## monoclinic BaBiAlO4 (space group P21/m)
r2SCAN shifted to the HSE06 gap results
refractive index in the long-wavelength limit: 1.90
high-frequency dielectric constant: 3.61
real refractive index (589 nm): 1.95
birefringence Δn at long wavelengths: 0.047
birefringence Δn at 589 nm: 0.053
Abbe's number: 27

## Tl2SrP2O6 (space group C2/m)
r2SCAN shifted to the HSE06 gap results
refractive index in the long-wavelength limit: 1.91
high-frequency dielectric constant: 3.65
real refractive index (589 nm): 1.95
birefringence Δn at long wavelengths: 0.027
birefringence Δn at 589 nm: 0.025
Abbe's number: 30

## orthorhombic LiFeSe4O10 (space group Pnc2)
r2SCAN+U shifted to the HSE06 gap results
refractive index in the long-wavelength limit: 2.03
high-frequency dielectric constant: 4.13
real refractive index (589 nm): 2.11
birefringence Δn at long wavelengths: 0.094
birefringence Δn at 589 nm: 0.102
Abbe's number: 17

## perovskite KUO3
r2SCAN+U shifted to the HSE06 gap results
refractive index in the long-wavelength limit: 2.00
high-frequency dielectric constant: 4.00
real refractive index (589 nm): 2.05
Abbe's number: 28
optical absorption edge at 1 μm⁻¹ (direct transitions only): 5.01 eV
calculated E_onset − Eg: 1.25 eV

## trigonal BaSrZn2O2Se2 (space group P3m1)
r2SCAN shifted to the HSE06 gap results
refractive index in the long-wavelength limit: 2.18
high-frequency dielectric constant: 4.75
real refractive index (589 nm): 2.28
birefringence Δn at long wavelengths: 0.182
birefringence Δn at 589 nm: 0.235
Abbe's number: 15

## BiSb3Te3S3 (space group Cm)
r2SCAN+rVV10 shifted to the HSE06 gap results
refractive index in the long-wavelength limit: 4.38
high-frequency dielectric constant: 19.2
real refractive index (589 nm): 5.72
birefringence Δn at long wavelengths: 0.433
birefringence Δn at 589 nm: 0.899
optical absorption edge at 1 μm⁻¹ (direct transitions only): 1.08 eV

## rhombohedral RbSb(SO4)2 (space group R32)
r2SCAN shifted to the HSE06 gap results
refractive index in the long-wavelength limit: 1.75
high-frequency dielectric constant: 3.06
real refractive index (589 nm): 1.78
birefringence Δn at long wavelengths: 0.029
birefringence Δn at 589 nm: 0.026
Abbe's number: 30

## rhombohedral LuI3 (space group R-3)
r2SCAN shifted to the HSE06 gap with spin–orbit coupling results
refractive index in the long-wavelength limit: 2.11
high-frequency dielectric constant: 4.44
real refractive index (589 nm): 2.20
birefringence Δn at long wavelengths: 0.035
birefringence Δn at 589 nm: 0.046
Abbe's number: 17

## trigonal RbNbMoO6 (space group P3)
r2SCAN shifted to the HSE06 gap results
refractive index in the long-wavelength limit: 1.97
high-frequency dielectric constant: 3.90
real refractive index (589 nm): 2.03
birefringence Δn at long wavelengths: 0.243
birefringence Δn at 589 nm: 0.275
Abbe's number: 23

## monoclinic CuZnCl3 (space group C2/m)
r2SCAN+rVV10 shifted to the HSE06 gap results
refractive index in the long-wavelength limit: 1.82
high-frequency dielectric constant: 3.33
real refractive index (589 nm): 1.86
birefringence Δn at long wavelengths: 0.057
birefringence Δn at 589 nm: 0.065
Abbe's number: 33

## tetragonal Ca2MgO2Br2 (space group I4/mmm)
r2SCAN+rVV10 shifted to the HSE06 gap results
refractive index in the long-wavelength limit: 1.85
high-frequency dielectric constant: 3.41
real refractive index (589 nm): 1.88
birefringence Δn at long wavelengths: 0.027
birefringence Δn at 589 nm: 0.030
Abbe's number: 41

## monoclinic In2AlAsSe3 (space group Cm)
r2SCAN+rVV10 shifted to the HSE06 gap results
refractive index in the long-wavelength limit: 2.69
high-frequency dielectric constant: 7.23
real refractive index (589 nm): 3.01
birefringence Δn at long wavelengths: 0.119
birefringence Δn at 589 nm: 0.277
optical absorption edge at 1 μm⁻¹ (direct transitions only): 1.88 eV

## monoclinic Y2NBrCl2 (space group C2/m)
r2SCAN+rVV10 shifted to the HSE06 gap results
refractive index in the long-wavelength limit: 1.99
high-frequency dielectric constant: 3.95
real refractive index (589 nm): 2.04
birefringence Δn at long wavelengths: 0.043
birefringence Δn at 589 nm: 0.048
Abbe's number: 25

## tetragonal Na4NpS5 (space group I4/m)
r2SCAN shifted to the HSE06 gap results
refractive index in the long-wavelength limit: 2.51
high-frequency dielectric constant: 6.30
real refractive index (589 nm): 2.67
birefringence Δn at long wavelengths: 0.032
birefringence Δn at 589 nm: 0.082
optical absorption edge at 1 μm⁻¹ (direct transitions only): 1.77 eV

## BaCu2Sb2Se6 (space group P-1)
r2SCAN+rVV10 shifted to the HSE06 gap results
refractive index in the long-wavelength limit: 3.30
high-frequency dielectric constant: 10.9
real refractive index (589 nm): 3.44
birefringence Δn at long wavelengths: 0.668
birefringence Δn at 589 nm: 0.529
optical absorption edge at 1 μm⁻¹ (direct transitions only): 1.02 eV

## Cs3Pm2ErTe6 (space group C2/m)
r2SCAN+rVV10 shifted to the HSE06 gap results
refractive index in the long-wavelength limit: 2.48
high-frequency dielectric constant: 6.14
real refractive index (589 nm): 2.79
birefringence Δn at long wavelengths: 0.123
birefringence Δn at 589 nm: 0.238
optical absorption edge at 1 μm⁻¹ (direct transitions only): 2.69 eV